{"formula": "double perovskite Ba2MgMoO6", "case": "dysprosium substitutional on barium", "xc": "r2SCAN with HSE06 band edges", "remark": "further charges may be stable", "full width at half maximum of the emission band at 300 K for hole capture at charge 0 [eV]": 0.62}
{"formula": "Sr7Zr(BO3)6", "sg": "R-3, rhombohedral", "case": "dysprosium substitutional on strontium, Wyckoff position 3a (0, 0, 0)", "xc": "r2SCAN with HSE06 band edges", "remark": "further charges may be stable", "full width at half maximum of the emission band at 300 K for hole capture at charge 0 [eV]": 0.77}